- YPd2Ga2 (I4/mmm): DFT-r2SCAN nearest neighbours (Pd–Ga) 2.50 Å, nearest neighbours (Y–Pd) 3.20 Å
- IrZr₆Sb₂ (P6̄2m): DFT-r2SCAN nearest neighbours (Zr–Ir) 2.68 Å, nearest neighbours (Zr–Sb) 3.01 Å
- Al₂CoFe₄ (R3̄m): DFT-r2SCAN nearest neighbours (Fe–Fe) 2.31 Å, nearest neighbours (Fe–Co) 2.39 Å, nearest neighbours (Co–Al) 2.51 Å
- HfTaGa6 (P4/mmm): DFT-r2SCAN nearest neighbours (Ga–Ga) 2.70 Å, nearest neighbours (Hf–Ga) 2.70 Å, nearest neighbours (Ta–Ga) 2.70 Å
- YBa₃As₃ (P2₁/c): r2SCAN+rVV10 nearest neighbours (Y–As) 2.74 Å, nearest neighbours (Ba–As) 3.13 Å
- Ba2GeS4 (Ama2): r2SCAN+rVV10 nearest neighbours (Ge–S) 2.23 Å, nearest neighbours (Ba–S) 2.98 Å
- Ca5Ag (C2/m): DFT-r2SCAN nearest neighbours (Ca–Ag) 3.08 Å, nearest neighbours (Ca–Ca) 3.67 Å
- C18H10Cl4N2 (P-1): r2SCAN+rVV10 nearest neighbours (C–H) 1.08 Å, nearest neighbours (C–N) 1.31 Å, nearest neighbours (C–C) 1.37 Å, nearest neighbours (C–Cl) 1.71 Å